First-principles data

rev-vdW-DF2 gives AbA/CaC/AcA-stacked 3-layer MoSe2 (stacking listed bottom to top, anions in uppercase) (remark: not checked against measurements) an E_VBM − E_vac (top side) of -5.262 eV and a conduction-band minimum (CBM) measured from the upper-surface vacuum level of -4.258 eV.

ωB97M-V//r²SCAN+rVV10 gives HCOOH adsorbate on a clean AlN(10-10) substrate (associative (non-dissociative) adsorption at 1.08 nm⁻²) (remark: not checked against measurements; at best metastable, as a reacted form is lower in r2SCAN+rVV10) an E_ads (negative for stable adsorption) of -2.52 eV.

LAK on r²SCAN geometries predicts that an O atom (bonded to 1 In and 2 Ga at 1.81 to 2.09 Å) in non-crystalline In–Ga–Zn oxide with [In]:[Ga]:[Zn] = 2:2:1 (defect-free, melt-quenched sample 5) (remark: such values missed their lab check; a learned potential made the glass) has a ¹⁷O quadrupolar coupling constant C_Q of 3.39 MHz.

r²SCAN+rVV10 gives polar orthorhombic (Pca21) HfO2 with Y on 12.5% of the cation sites and compensating vacancies on 3.12% of the O sites ((111) film at 0% biaxial strain, one quasi-random Hf28Y4O62 cell) a Q_Bader(Y), mean of 2.25 e, a Q_Bader(Hf), mean of 2.72 e and a Q_Bader(O), mean of -1.37 e.